Simulation summary

## YNb3O6 in R32
r2SCAN results
enthalpy of formation: -2.99 eV/atom